{"formula": "tetragonal V8Re", "sg": "I4/mmm, no. 139", "xc": "PET-OMat-S (machine-learned potential)", "ΔHf [eV/atom]": -0.12}
{"formula": "rhombohedral Pd3Sn4", "sg": "R-3m, no. 166", "xc": "r2SCAN meta-GGA", "ΔHf [eV/atom]": -0.42}
{"formula": "monoclinic Cs3RhF6", "sg": "C2/m, no. 12", "xc": "HSE06 hybrid DFT", "calculated energy band gap [eV]": 4.67}
{"formula": "trigonal ZrSi5CGe5", "sg": "P3m1, no. 156", "xc": "HSE06 hybrid DFT", "remark": "doubtful: it includes the strain energy of another functional's geometry", "ΔHf [eV/atom]": 0.33}